Computed values

formula	functional	remark	log10 k_fwd (s⁻¹) at 200 °C	log10 k_fwd (s⁻¹) at 300 °C	log10 k_fwd (s⁻¹) at 400 °C	log10(k_rev/s⁻¹) at 300 °C, per site at unit coverages	log10 of the reactive sticking coefficient at 300 °C
reaction Mo(C6H6)(CO)3* → Mo(cyclo[CCHCHCHCHCH])(CO)3* + H* on Mo(110)	harmonic transition-state theory on optB88-vdW//rev-vdW-DF2	the same calculation in rev-vdW-DF2 missed its lab check on barriers; it probably has a faster way to split	3.9	5.8	7.2	1.9	0.0
H-transfer step from adsorbed CH₃CH₂CH₂CH₃ to the Rh(111) surface, CH₃CH₂CH₂CH₃* → CH₃CH₂CH₂CH₂* + H*	harmonic transition-state theory on rev-vdW-DF2	this method missed its lab check on barriers	6.8	7.8	8.5	8.0	-3.0